Relaxed structures from a DFT study of the reaction O-La(iPrCp)2* + H2O → O-La(iPrCp)(OH)* + iPrCpH (co-reactant's ligand exchange; following O-H* + La(iPrCp)3 → O-La(iPrCp)2* + iPrCpH; the grafted La is bonded to one O and two OH of the surface) on hydroxylated hexagonal La2O3(0001), with 10.0 OH per nm²

They can include metastable forms and reference structures, such as a clean host or a free molecule. Learned potentials proposed many of the starting structures, and made any amorphous part.

A slab (C16H35La37O61), relaxed in r2SCAN+rVV10 with the first 45 atoms held:
149
Lattice="11.7859 0 0 -5.893 10.2069 0 0 0 30" pbc="T T F"
O 1.963 1.134 6
O 5.891 1.134 6
O 9.82 1.134 6
O -0.001 4.536 6
O 3.927 4.536 6
O 7.856 4.536 6
O -1.966 7.938 6
O 1.963 7.938 6
O 5.891 7.938 6
La -0.001 2.267 6.603
La 3.928 2.267 6.603
La 7.856 2.267 6.603
La -1.965 5.67 6.603
La 1.963 5.67 6.603
La 5.892 5.67 6.603
La -3.93 9.072 6.603
La -0.001 9.072 6.603
La 3.928 9.072 6.603
O 3.926 0 8.106
O 7.855 0 8.106
O 11.784 0 8.106
O 1.962 3.402 8.106
O 5.891 3.402 8.106
O 9.82 3.402 8.106
O -0.002 6.805 8.106
O 3.926 6.805 8.106
O 7.855 6.805 8.106
La 1.96 1.131 9.585
La 5.888 1.131 9.585
La 9.817 1.131 9.585
La -0.005 4.533 9.585
La 3.924 4.533 9.585
La 7.853 4.533 9.585
La -1.969 7.936 9.585
La 1.96 7.936 9.585
La 5.888 7.936 9.585
O -0.004 2.265 10.241
O 3.924 2.265 10.241
O 7.853 2.265 10.241
O -1.968 5.668 10.241
O 1.96 5.668 10.241
O 5.889 5.668 10.241
O -3.933 9.07 10.241
O -0.004 9.07 10.241
O 3.924 9.07 10.241
O 5.881 1.045 11.99
O 1.882 1.183 12.045
O 9.895 1.169 12.028
O 5.888 7.959 11.969
O 7.781 4.548 12.104
O 3.976 4.579 12.097
O -1.914 7.88 12.112
O -0.003 4.55 12.218
O 1.937 7.891 12.192
La 3.913 2.224 12.676
La 7.855 2.185 12.698
La -2.061 5.626 12.735
La 5.894 5.794 12.727
La -3.952 9.086 12.721
La -0.014 9.087 12.664
La -0.024 2.256 12.802
La 2.031 5.606 12.771
La 3.988 9.117 12.758
O -5.728 10.007 14.231
O 5.852 2.677 14.255
O 2.518 3.219 14.32
O 9.219 3.172 14.333
O -4.034 7.152 14.275
O 3.614 0.15 14.362
O 8.242 0.183 14.405
O 4.089 7.281 14.382
H 5.873 3.6 14.639
O 0.009 8.81 15.015
O 5.873 5.104 15.122
O -1.661 5.808 15.078
O 1.762 5.85 15.182
O -0.055 2.457 15.524
La 1.872 1.234 15.583
La 8.069 4.665 15.78
La 5.953 7.798 15.767
La 2.083 8.103 15.787
La 5.776 0.826 15.878
La 9.691 1.431 15.894
La 3.705 4.639 15.874
La -2.016 7.957 15.909
La -0.007 4.798 16.356
O 7.426 2.433 16.735
O 4.192 9.306 16.726
O 3.905 2.283 16.762
O -4.145 9.433 16.943
O 7.895 6.621 17.235
O -0.215 7.036 17.232
O -1.975 3.726 17.397
O 4.716 6.409 17.498
O 1.384 9.815 17.45
H 3.904 2.259 17.725
H 7.587 2.303 17.68
O 2.04 4.416 17.744
H 4.031 9.273 17.682
O -1.374 9.716 17.682
H -4.198 9.011 17.806
H -2.269 9.986 17.912
H 7.885 0.063 18.066
H 5.396 6.083 18.096
H 2.122 6.065 18.156
H -3.741 6.616 18.186
H 3.393 6.921 18.216
H 9.57 3.669 18.326
O 2.387 7.019 18.273
H 2.182 3.995 18.596
H 5.602 2.203 18.755
La 0.173 8.326 19.028
H 9.749 1.767 19.065
H -2.145 5.781 19.199
C 9.071 1.066 19.544
H 7.684 3.411 19.466
H 0.25 4.599 19.597
C 5.688 2.674 19.737
H 5.229 3.668 19.695
H 4.417 9.414 19.655
C 3.491 9.932 19.877
C -1.766 6.422 19.985
H -3.18 8.156 20.003
C 7.822 1.394 20.132
C 7.157 2.745 20.169
H 5.117 2.068 20.446
C -2.285 7.675 20.382
C 0.192 4.877 20.66
H 2.165 5.82 20.655
C -0.61 6.149 20.749
C 2.439 9.424 20.654
C 7.366 0.243 20.808
H -1.514 3.559 20.971
H 2.176 4.098 21.076
H 2.418 8.45 21.131
C 1.618 5.033 21.182
H 0.042 2.793 21.292
H 6.48 0.186 21.431
C -0.518 3.728 21.383
C -1.454 8.181 21.404
C 7.248 3.39 21.558
H 6.813 4.392 21.558
C -0.423 7.243 21.631
H 8.282 3.466 21.892
H -1.597 9.109 21.941
H 1.614 5.281 22.246
H 6.708 2.78 22.285
H -0.631 3.959 22.445
H 0.363 7.343 22.367

A slab (C16H35La37O61), relaxed in r2SCAN+rVV10 with the first 45 atoms held:
149
Lattice="11.7859 0 0 -5.893 10.2069 0 0 0 30" pbc="T T F"
O 1.963 1.134 6
O 5.891 1.134 6
O 9.82 1.134 6
O -0.001 4.536 6
O 3.927 4.536 6
O 7.856 4.536 6
O -1.966 7.938 6
O 1.963 7.938 6
O 5.891 7.938 6
La -0.001 2.267 6.603
La 3.928 2.267 6.603
La 7.856 2.267 6.603
La -1.965 5.67 6.603
La 1.963 5.67 6.603
La 5.892 5.67 6.603
La -3.93 9.072 6.603
La -0.001 9.072 6.603
La 3.928 9.072 6.603
O 3.926 0 8.106
O 7.855 0 8.106
O 11.784 0 8.106
O 1.962 3.402 8.106
O 5.891 3.402 8.106
O 9.82 3.402 8.106
O -0.002 6.805 8.106
O 3.926 6.805 8.106
O 7.855 6.805 8.106
La 1.96 1.131 9.585
La 5.888 1.131 9.585
La 9.817 1.131 9.585
La -0.005 4.533 9.585
La 3.924 4.533 9.585
La 7.853 4.533 9.585
La -1.969 7.936 9.585
La 1.96 7.936 9.585
La 5.888 7.936 9.585
O -0.004 2.265 10.241
O 3.924 2.265 10.241
O 7.853 2.265 10.241
O -1.968 5.668 10.241
O 1.96 5.668 10.241
O 5.889 5.668 10.241
O -3.933 9.07 10.241
O -0.004 9.07 10.241
O 3.924 9.07 10.241
O 5.886 1.024 11.999
O 1.902 1.183 12.027
O 5.876 7.963 11.954
O 9.879 1.204 12.06
O 3.991 4.555 12.099
O 7.785 4.574 12.073
O 1.937 7.884 12.145
O -0.009 4.571 12.248
O -1.915 7.859 12.177
La 3.936 2.198 12.672
La 7.827 2.22 12.699
La 5.89 5.802 12.728
La -3.98 9.109 12.702
La 0.009 9.055 12.678
La 3.966 9.126 12.738
La 0.007 2.258 12.785
La -2.075 5.592 12.81
La 2.059 5.616 12.767
O 5.961 9.98 14.219
O 5.838 2.665 14.289
O -4.051 7.245 14.271
O 4.077 7.277 14.286
O 3.608 0.057 14.403
O 8.112 0.226 14.386
O 2.612 3.134 14.35
O 9.074 3.276 14.39
H 5.92 3.59 14.641
O 0.03 8.583 15.046
O 5.897 5.15 15.135
O 1.825 5.701 15.146
O -0.06 2.509 15.292
O -1.717 5.826 15.251
La 1.903 1.332 15.699
La 5.879 7.85 15.713
La -2.18 8.038 15.708
La 5.914 0.683 15.821
La 9.734 1.427 15.765
La 3.779 4.469 15.897
La 2.14 7.91 15.88
La 8.007 4.624 16.011
La 0.05 4.758 16.369
O 4.169 2.112 16.746
O 4.191 9.367 16.702
O 7.534 2.262 16.779
O -4.192 9.488 16.924
O 7.843 6.798 17.205
O 4.22 6.506 17.341
O 1.894 3.446 17.378
O -1.882 3.562 17.432
O 0.662 6.81 17.507
O 1.398 9.675 17.527
O -1.374 9.476 17.617
H 4.029 2.127 17.697
H 7.62 2.194 17.737
H -4.147 8.857 17.651
H 4.036 9.327 17.66
H -2.238 9.825 17.868
O 5.966 4.623 18.02
H 5.39 5.438 17.971
H 7.753 6.625 18.147
H 3.879 6.918 18.144
H 2.052 10.119 18.097
H 2.002 3.421 18.332
H 9.753 3.408 18.369
H 5.833 4.22 18.883
H -2.185 5.707 18.888
H 5.772 1.551 19.057
La 0.145 8.231 19.069
H 9.881 1.214 19.191
H -0.04 4.28 19.278
H 4.702 8.846 19.529
C 9.287 0.446 19.679
C -1.813 6.249 19.749
H 2.024 5.498 19.814
C 3.767 9.295 19.846
H 7.828 2.711 19.867
H -3.207 7.991 19.934
C 5.872 1.842 20.107
H 5.317 2.774 20.273
C 0.104 4.602 20.319
C -2.339 7.448 20.289
C 8.076 0.665 20.37
C 7.343 1.97 20.524
H 2.14 3.845 20.457
C 1.604 4.797 20.542
C -0.687 5.867 20.513
C 2.785 8.669 20.636
H 5.375 1.079 20.715
H 0.085 2.534 21.025
H -1.5 3.316 21.025
H 2.83 7.66 21.027
C 1.81 9.646 20.968
C -0.436 3.477 21.209
C -1.539 7.81 21.391
H 1.803 5.18 21.545
C -0.517 6.842 21.525
H 0.992 9.502 21.666
C 7.43 2.502 21.959
H 6.965 3.487 22.049
H -1.689 8.668 22.033
H 8.467 2.579 22.284
H -0.32 3.737 22.264
H 0.246 6.839 22.293
H 6.919 1.819 22.642

A slab (C16H35La37O61), relaxed in r2SCAN+rVV10 with the first 45 atoms held:
149
Lattice="11.7859 0 0 -5.893 10.2069 0 0 0 30" pbc="T T F"
O 1.963 1.134 6
O 5.891 1.134 6
O 9.82 1.134 6
O -0.001 4.536 6
O 3.927 4.536 6
O 7.856 4.536 6
O -1.966 7.938 6
O 1.963 7.938 6
O 5.891 7.938 6
La -0.001 2.267 6.603
La 3.928 2.267 6.603
La 7.856 2.267 6.603
La -1.965 5.67 6.603
La 1.963 5.67 6.603
La 5.892 5.67 6.603
La -3.93 9.072 6.603
La -0.001 9.072 6.603
La 3.928 9.072 6.603
O 3.926 0 8.106
O 7.855 0 8.106
O 11.784 0 8.106
O 1.962 3.402 8.106
O 5.891 3.402 8.106
O 9.82 3.402 8.106
O -0.002 6.805 8.106
O 3.926 6.805 8.106
O 7.855 6.805 8.106
La 1.96 1.131 9.585
La 5.888 1.131 9.585
La 9.817 1.131 9.585
La -0.005 4.533 9.585
La 3.924 4.533 9.585
La 7.853 4.533 9.585
La -1.969 7.936 9.585
La 1.96 7.936 9.585
La 5.888 7.936 9.585
O -0.004 2.265 10.241
O 3.924 2.265 10.241
O 7.853 2.265 10.241
O -1.968 5.668 10.241
O 1.96 5.668 10.241
O 5.889 5.668 10.241
O -3.933 9.07 10.241
O -0.004 9.07 10.241
O 3.924 9.07 10.241
O 5.886 1.022 12.001
O 1.903 1.182 12.031
O 5.877 7.964 11.955
O 9.879 1.204 12.058
O 3.992 4.555 12.101
O 7.782 4.575 12.074
O 1.937 7.881 12.145
O -0.005 4.572 12.248
O -1.919 7.86 12.183
La 3.938 2.197 12.674
La 7.828 2.22 12.696
La 5.889 5.804 12.73
La -3.982 9.109 12.703
La 0.011 9.053 12.678
La 3.964 9.128 12.737
La 0.006 2.259 12.783
La -2.073 5.589 12.805
La 2.061 5.616 12.767
O 5.946 9.982 14.232
O 5.845 2.661 14.289
O -4.06 7.249 14.279
O 4.081 7.292 14.296
O 3.606 0.058 14.409
O 8.124 0.216 14.382
O 2.629 3.131 14.364
O 9.087 3.279 14.376
H 5.916 3.585 14.641
O 0.03 8.582 15.045
O 5.891 5.146 15.138
O 1.834 5.7 15.145
O -1.715 5.829 15.242
O -0.051 2.513 15.284
La 1.907 1.336 15.708
La 9.745 1.421 15.749
La 5.875 7.858 15.722
La -2.182 8.038 15.701
La 5.912 0.68 15.824
La 3.781 4.463 15.914
La 2.144 7.912 15.883
La 8.009 4.623 15.996
La 0.053 4.761 16.359
O 4.196 9.383 16.746
O 4.175 2.105 16.763
O 7.55 2.257 16.751
O -4.193 9.487 16.931
O 7.855 6.789 17.206
O 4.216 6.52 17.339
O 1.879 3.438 17.375
O -1.882 3.571 17.419
O 0.667 6.805 17.505
O 1.383 9.658 17.518
O -1.387 9.474 17.627
H 4.099 2.113 17.723
H 7.657 2.186 17.706
H -4.148 8.854 17.656
H 4.027 9.355 17.7
H -2.258 9.817 17.861
O 5.937 4.599 18.007
H 5.406 5.441 17.961
H 2.006 10.136 18.097
H 7.81 6.632 18.154
H 3.88 6.908 18.155
H 2.018 3.39 18.325
H 9.782 3.435 18.362
H 5.972 4.329 18.931
H -2.136 5.645 18.873
La 0.123 8.218 19.066
H 9.5 1.494 19.174
H 6.447 2.13 19.256
H -0.027 4.215 19.363
H 1.988 5.596 19.648
C 8.979 0.694 19.691
C -1.796 6.199 19.74
H 4.612 9.274 19.672
H -3.237 7.909 19.883
C 3.617 9.614 19.939
H 8.319 3.521 20.127
C 7.716 0.79 20.329
C 6.778 1.97 20.298
C -2.363 7.39 20.257
H 2.265 4.008 20.393
C 0.174 4.622 20.365
C 1.671 4.927 20.455
C -0.677 5.853 20.53
C 2.692 8.902 20.725
H 4.959 0.854 20.757
C 7.475 3.251 20.767
H 6.791 4.108 20.793
C 1.596 9.766 20.981
C 5.51 1.73 21.113
H 4.841 2.593 21.052
H 0.362 2.623 21.219
H 2.852 7.929 21.173
H -1.272 3.29 21.309
C -0.212 3.54 21.38
H 1.913 5.394 21.412
C -1.596 7.782 21.372
C -0.552 6.842 21.535
H 0.768 9.544 21.645
H 7.864 3.119 21.779
H -1.781 8.641 22.003
H 5.749 1.567 22.166
H 0.195 6.866 22.317
H -0.02 3.89 22.397

A slab (C16H35La37O61), relaxed in r2SCAN+rVV10 with the first 45 atoms held:
149
Lattice="11.7859 0 0 -5.893 10.2069 0 0 0 30" pbc="T T F"
O 1.963 1.134 6
O 5.892 1.134 6
O 9.82 1.134 6
O -0.001 4.536 6
O 3.927 4.536 6
O 7.856 4.536 6
O -1.966 7.938 6
O 1.963 7.938 6
O 5.892 7.938 6
La -0.001 2.267 6.603
La 3.928 2.267 6.603
La 7.856 2.267 6.603
La -1.965 5.67 6.603
La 1.963 5.67 6.603
La 5.892 5.67 6.603
La -3.93 9.072 6.603
La -0.001 9.072 6.603
La 3.928 9.072 6.603
O 3.926 0 8.106
O 7.855 0 8.106
O 11.784 0 8.106
O 1.962 3.402 8.106
O 5.891 3.402 8.106
O 9.82 3.402 8.106
O -0.002 6.805 8.106
O 3.926 6.805 8.106
O 7.855 6.805 8.106
La 1.96 1.131 9.585
La 5.888 1.131 9.585
La 9.817 1.131 9.585
La -0.005 4.533 9.585
La 3.924 4.533 9.585
La 7.853 4.533 9.585
La -1.969 7.936 9.585
La 1.96 7.936 9.585
La 5.888 7.936 9.585
O -0.004 2.265 10.241
O 3.924 2.265 10.241
O 7.853 2.265 10.241
O -1.968 5.668 10.241
O 1.96 5.668 10.241
O 5.889 5.668 10.241
O -3.933 9.07 10.241
O -0.004 9.07 10.241
O 3.924 9.07 10.241
O 5.886 1.024 11.999
O 1.903 1.183 12.028
O 5.876 7.963 11.953
O 9.879 1.204 12.061
O 3.992 4.554 12.099
O 7.785 4.573 12.073
O 1.937 7.885 12.145
O -0.009 4.573 12.249
O -1.916 7.859 12.179
La 3.936 2.197 12.671
La 7.827 2.219 12.699
La 5.889 5.803 12.728
La -3.979 9.109 12.702
La 0.009 9.055 12.679
La 3.966 9.126 12.738
La 0.007 2.259 12.784
La -2.075 5.592 12.81
La 2.06 5.617 12.766
O 5.958 9.978 14.221
O 5.838 2.661 14.292
O -4.052 7.248 14.272
O 4.078 7.274 14.284
O 3.607 0.056 14.405
O 8.112 0.223 14.385
O 2.613 3.132 14.352
O 9.072 3.272 14.393
H 5.921 3.588 14.639
O 0.028 8.581 15.046
O 5.899 5.147 15.132
O 1.825 5.699 15.144
O -0.059 2.508 15.291
O -1.72 5.824 15.252
La 1.903 1.331 15.698
La 5.879 7.849 15.714
La -2.183 8.035 15.71
La 5.913 0.681 15.821
La 9.735 1.423 15.764
La 3.781 4.466 15.895
La 2.138 7.907 15.88
La 8.004 4.618 16.014
La 0.05 4.756 16.365
O 4.168 2.107 16.748
O 4.189 9.364 16.704
O 7.536 2.255 16.783
O -4.195 9.487 16.925
O 7.84 6.79 17.205
O 4.217 6.504 17.34
O 1.895 3.447 17.376
O -1.882 3.562 17.433
O 0.662 6.807 17.506
O 1.396 9.669 17.525
O -1.375 9.471 17.619
H 4.026 2.127 17.7
H 7.63 2.181 17.74
H -4.154 8.872 17.665
H 4.033 9.326 17.661
H -2.237 9.822 17.87
O 5.954 4.614 18.012
H 5.381 5.431 17.97
H 7.75 6.628 18.149
H 3.879 6.92 18.142
H 2.048 10.114 18.096
H 1.998 3.424 18.332
H 9.763 3.415 18.373
H 5.817 4.2 18.869
H -2.179 5.708 18.888
H 5.76 1.562 19.056
La 0.144 8.226 19.068
H 9.877 1.217 19.187
H -0.03 4.283 19.269
H 4.705 8.853 19.537
C 9.284 0.449 19.677
H 2.03 5.505 19.806
C -1.807 6.245 19.751
H 7.822 2.709 19.853
H -3.204 7.983 19.946
C 3.768 9.3 19.851
C 5.866 1.85 20.106
H 5.315 2.784 20.278
C 0.115 4.599 20.312
C -2.335 7.441 20.297
C 8.07 0.667 20.364
H 2.155 3.851 20.444
C 7.339 1.973 20.516
C 1.614 4.8 20.533
C -0.679 5.862 20.512
C 2.786 8.675 20.641
H 5.369 1.088 20.715
H 0.108 2.529 21.009
H -1.483 3.301 21.012
H 2.832 7.667 21.034
C 1.808 9.649 20.966
C -0.419 3.468 21.196
C -1.534 7.8 21.399
H 1.813 5.181 21.537
C -0.51 6.833 21.528
H 0.988 9.507 21.663
C 7.435 2.511 21.948
H 6.979 3.501 22.034
H -1.686 8.653 22.046
H 8.474 2.581 22.27
H -0.304 3.723 22.253
H 0.255 6.83 22.293
H 6.92 1.836 22.635

A slab (C8H23La37O61), relaxed in r2SCAN+rVV10 with the first 45 atoms held:
129
Lattice="11.7859 0 0 -5.893 10.2069 0 0 0 30" pbc="T T F"
O 1.963 1.134 6
O 5.891 1.134 6
O 9.82 1.134 6
O -0.001 4.536 6
O 3.927 4.536 6
O 7.856 4.536 6
O -1.966 7.938 6
O 1.963 7.938 6
O 5.891 7.938 6
La -0.001 2.267 6.603
La 3.928 2.267 6.603
La 7.856 2.267 6.603
La -1.965 5.67 6.603
La 1.963 5.67 6.603
La 5.892 5.67 6.603
La -3.93 9.072 6.603
La -0.001 9.072 6.603
La 3.928 9.072 6.603
O 3.926 0 8.106
O 7.855 0 8.106
O 11.784 0 8.106
O 1.962 3.402 8.106
O 5.891 3.402 8.106
O 9.82 3.402 8.106
O -0.002 6.805 8.106
O 3.926 6.805 8.106
O 7.855 6.805 8.106
La 1.96 1.131 9.585
La 5.888 1.131 9.585
La 9.817 1.131 9.585
La -0.005 4.533 9.585
La 3.924 4.533 9.585
La 7.853 4.533 9.585
La -1.969 7.936 9.585
La 1.96 7.936 9.585
La 5.888 7.936 9.585
O -0.004 2.265 10.241
O 3.924 2.265 10.241
O 7.853 2.265 10.241
O -1.968 5.668 10.241
O 1.96 5.668 10.241
O 5.889 5.668 10.241
O -3.933 9.07 10.241
O -0.004 9.07 10.241
O 3.924 9.07 10.241
O 5.89 1.002 12.009
O 1.891 1.181 12.043
O 9.885 1.188 12.037
O 5.888 7.962 11.961
O 4 4.559 12.078
O 7.794 4.582 12.094
O -0.004 4.56 12.172
O -1.941 7.885 12.179
O 1.915 7.888 12.164
La 3.939 2.202 12.673
La 7.843 2.211 12.672
La 2.044 5.6 12.749
La 5.881 5.793 12.728
La -0.008 9.046 12.703
La -3.997 9.125 12.728
La 3.97 9.123 12.726
La -0.005 2.274 12.795
La -2.029 5.596 12.768
O 5.895 2.697 14.219
O 5.837 10.001 14.235
O 2.629 3.214 14.314
O 9.199 3.244 14.29
O 4.079 7.208 14.263
O -4.095 7.274 14.349
O 3.606 0.13 14.424
O 8.136 0.183 14.405
H 5.893 3.588 14.658
O 1.677 5.801 15.083
O -0.025 8.591 15.147
O 5.895 5.129 15.174
O -1.708 5.858 15.163
O 0.018 2.563 15.323
La 9.849 1.458 15.719
La 5.927 0.754 15.791
La 1.97 1.467 15.76
La 3.713 4.65 15.846
La 8.092 4.648 15.84
La 5.852 7.834 15.755
La 2.184 7.991 15.795
La -2.228 8.075 15.785
La 0.028 5 16.557
O 4.256 2.324 16.724
O 7.553 2.36 16.691
O -4.245 9.463 16.856
O 4.163 9.502 16.929
O 4.148 6.634 17.24
O 7.621 6.608 17.316
O -1.855 3.545 17.361
O 1.881 3.538 17.388
O -1.344 9.683 17.54
O 1.427 9.793 17.541
H 7.657 2.245 17.641
H 4.177 2.343 17.683
O 1.333 6.824 17.692
H -4.16 9.091 17.741
H 2.363 9.986 17.692
H 4.266 9.045 17.771
O -1.431 6.682 17.945
H 3.402 6.675 17.863
H -2.014 10.16 18.035
H -2.38 6.512 18.063
H 7.169 6.52 18.162
H 9.672 3.518 18.287
H 2.145 3.58 18.312
H 5.85 1.469 18.828
La 0.128 8.231 18.888
H 7.151 3.414 19.609
H 4.689 3.503 19.631
C 5.863 1.693 19.906
H 8.031 1.896 19.878
H 3.71 2.056 19.944
C 7.149 2.474 20.171
C 4.643 2.567 20.199
C 5.818 0.382 20.653
H -2.258 10.132 20.766
C -1.235 9.837 20.961
C 1.036 9.84 21.112
H 2.074 10.139 21.053
H 7.252 2.713 21.231
H 4.591 2.819 21.26
C -0.844 8.64 21.599
C 0.564 8.64 21.694
H -1.51 7.882 21.989
H 1.172 7.887 22.178

A slab (C8H23La37O61), relaxed in r2SCAN+rVV10 with the first 45 atoms held:
129
Lattice="11.7859 0 0 -5.893 10.2069 0 0 0 30" pbc="T T F"
O 1.963 1.134 6
O 5.891 1.134 6
O 9.82 1.134 6
O -0.001 4.536 6
O 3.927 4.536 6
O 7.856 4.536 6
O -1.966 7.938 6
O 1.963 7.938 6
O 5.891 7.938 6
La -0.001 2.267 6.603
La 3.928 2.267 6.603
La 7.856 2.267 6.603
La -1.965 5.67 6.603
La 1.963 5.67 6.603
La 5.892 5.67 6.603
La -3.93 9.072 6.603
La -0.001 9.072 6.603
La 3.928 9.072 6.603
O 3.926 0 8.106
O 7.855 0 8.106
O 11.784 0 8.106
O 1.962 3.402 8.106
O 5.891 3.402 8.106
O 9.82 3.402 8.106
O -0.002 6.805 8.106
O 3.926 6.805 8.106
O 7.855 6.805 8.106
La 1.96 1.131 9.585
La 5.888 1.131 9.585
La 9.817 1.131 9.585
La -0.005 4.533 9.585
La 3.924 4.533 9.585
La 7.853 4.533 9.585
La -1.969 7.936 9.585
La 1.96 7.936 9.585
La 5.888 7.936 9.585
O -0.004 2.265 10.241
O 3.924 2.265 10.241
O 7.853 2.265 10.241
O -1.968 5.668 10.241
O 1.96 5.668 10.241
O 5.889 5.668 10.241
O -3.933 9.07 10.241
O -0.004 9.07 10.241
O 3.924 9.07 10.241
O 5.887 1.003 12.007
O 1.892 1.179 12.047
O 9.886 1.19 12.041
O 5.891 7.963 11.961
O 3.999 4.557 12.078
O 7.79 4.582 12.091
O -0.007 4.56 12.173
O -1.939 7.883 12.177
O 1.92 7.888 12.164
La 3.939 2.204 12.675
La 7.839 2.211 12.676
La 2.044 5.598 12.749
La 5.879 5.794 12.732
La -0.006 9.046 12.7
La -3.992 9.121 12.731
La 3.971 9.124 12.725
La -0.004 2.275 12.793
La -2.034 5.596 12.77
O 5.888 2.685 14.224
O 2.635 3.205 14.327
O 9.172 3.253 14.304
O 4.092 7.222 14.263
O 5.859 9.988 14.251
O 3.607 0.124 14.439
O 8.14 0.187 14.4
O -4.091 7.272 14.352
H 5.888 3.58 14.659
O 1.688 5.792 15.075
O -0.022 8.583 15.129
O 5.887 5.117 15.17
O -1.711 5.856 15.163
O 0.003 2.558 15.303
La 9.827 1.465 15.728
La 5.855 7.858 15.748
La 5.909 0.749 15.796
La 1.952 1.458 15.752
La 2.189 7.987 15.785
La -2.207 8.066 15.795
La 3.71 4.638 15.868
La 8.078 4.656 15.853
La 0.022 4.992 16.545
O 4.249 2.316 16.745
O 7.529 2.364 16.713
O -4.189 9.476 16.903
O 4.176 9.512 16.93
O 4.161 6.642 17.231
O 7.608 6.631 17.322
O -1.861 3.542 17.352
O 1.854 3.52 17.38
O 1.408 9.765 17.51
O -1.333 9.691 17.59
H 4.203 2.249 17.705
H 7.628 2.264 17.665
O 1.317 6.81 17.652
H -4.198 9.01 17.746
H 2.327 9.976 17.716
H 4.245 9.066 17.782
H 3.454 6.7 17.893
H -2.183 10.036 17.877
O -1.43 6.673 17.954
H -2.377 6.502 18.082
H 7.123 6.511 18.146
H 2.107 3.542 18.307
H 9.693 3.459 18.281
La 0.181 8.189 18.904
H 6.04 1.278 19.096
H 8.657 1.241 19.288
C 6.014 1.677 20.115
H 6.015 2.77 20.062
H 8.501 2.755 20.204
C 8.517 1.664 20.289
H 3.281 9.199 20.29
H 5.073 1.362 20.573
C 2.329 8.949 20.741
C 7.218 1.161 20.913
H 9.387 1.385 20.885
H 2.499 6.747 21.017
C 1.923 7.655 21.134
C 1.303 9.868 21.074
C 0.637 7.759 21.703
C 0.256 9.122 21.665
H 7.152 1.603 21.917
H 0.061 6.95 22.132
H -0.662 9.531 22.069

A slab (C8H23La37O61), relaxed in r2SCAN+rVV10 with the first 45 atoms held:
129
Lattice="11.7859 0 0 -5.893 10.2069 0 0 0 30" pbc="T T F"
O 1.963 1.134 6
O 5.891 1.134 6
O 9.82 1.134 6
O -0.001 4.536 6
O 3.927 4.536 6
O 7.856 4.536 6
O -1.966 7.938 6
O 1.963 7.938 6
O 5.891 7.938 6
La -0.001 2.267 6.603
La 3.928 2.267 6.603
La 7.856 2.267 6.603
La -1.965 5.67 6.603
La 1.963 5.67 6.603
La 5.892 5.67 6.603
La -3.93 9.072 6.603
La -0.001 9.072 6.603
La 3.928 9.072 6.603
O 3.926 0 8.106
O 7.855 0 8.106
O 11.784 0 8.106
O 1.962 3.402 8.106
O 5.891 3.402 8.106
O 9.82 3.402 8.106
O -0.002 6.805 8.106
O 3.926 6.805 8.106
O 7.855 6.805 8.106
La 1.96 1.131 9.585
La 5.888 1.131 9.585
La 9.817 1.131 9.585
La -0.005 4.533 9.585
La 3.924 4.533 9.585
La 7.853 4.533 9.585
La -1.969 7.936 9.585
La 1.96 7.936 9.585
La 5.888 7.936 9.585
O -0.004 2.265 10.241
O 3.924 2.265 10.241
O 7.853 2.265 10.241
O -1.968 5.668 10.241
O 1.96 5.668 10.241
O 5.889 5.668 10.241
O -3.933 9.07 10.241
O -0.004 9.07 10.241
O 3.924 9.07 10.241
O 5.888 1.003 12.004
O 1.894 1.192 12.046
O 9.884 1.178 12.044
O 5.888 7.965 11.962
O 3.992 4.577 12.089
O 7.776 4.555 12.084
O -0.004 4.56 12.17
O -1.93 7.893 12.164
O 1.929 7.883 12.18
La 3.942 2.212 12.681
La 7.837 2.199 12.678
La -2.054 5.603 12.745
La 5.897 5.795 12.734
La -0.004 9.05 12.704
La -3.98 9.126 12.728
La 3.982 9.12 12.73
La -0.008 2.277 12.789
La 2.028 5.593 12.763
O 5.894 2.659 14.242
O 9.152 3.197 14.324
O 2.617 3.26 14.311
O -4.103 7.229 14.267
O 5.907 9.991 14.257
O 8.184 0.116 14.436
O 3.629 0.187 14.422
O 4.087 7.267 14.356
H 5.886 3.558 14.666
O -1.708 5.796 15.065
O 1.698 5.862 15.135
O 0.009 8.601 15.134
O 5.889 5.106 15.165
O -0.005 2.565 15.295
La 9.834 1.447 15.744
La 1.953 1.473 15.729
La 5.924 7.861 15.747
La 5.859 0.747 15.844
La -2.195 7.991 15.8
La 2.193 8.069 15.779
La 8.068 4.63 15.863
La 3.697 4.67 15.859
La -0.029 4.98 16.513
O 7.537 2.309 16.74
O 4.244 2.372 16.722
O -4.181 9.515 16.933
O 4.167 9.468 16.913
O 7.631 6.637 17.232
O 4.221 6.628 17.343
O -1.871 3.518 17.367
O 1.854 3.547 17.356
O -1.279 6.809 17.617
O 1.334 9.691 17.607
O -1.429 9.778 17.604
H 7.649 2.245 17.694
H 4.098 2.262 17.668
H 4.188 8.968 17.737
H -2.368 9.973 17.724
H -4.28 9.08 17.787
H 2.217 9.993 17.845
H -3.459 6.68 17.906
O 1.471 6.668 17.901
H 2.413 6.512 18.08
H 4.744 6.477 18.138
H 9.725 3.534 18.31
H 2.004 3.581 18.305
La -0.13 8.133 18.913
H -0.447 4.81 19.363
H 1.83 4.821 20.3
H 1.134 3.187 20.37
H -1.312 2.833 20.548
C -0.336 4.775 20.46
H -2.68 6.558 20.645
H -2.423 4.206 20.726
C 1.048 4.207 20.756
C -1.427 3.834 20.976
C -0.51 6.177 20.985
C -1.717 6.918 20.984
C 0.499 7.028 21.5
C -1.453 8.211 21.487
H -2.182 8.995 21.64
H 1.535 6.76 21.657
H 1.233 4.174 21.832
C -0.08 8.279 21.81
H -1.374 3.747 22.063
H 0.428 9.121 22.26
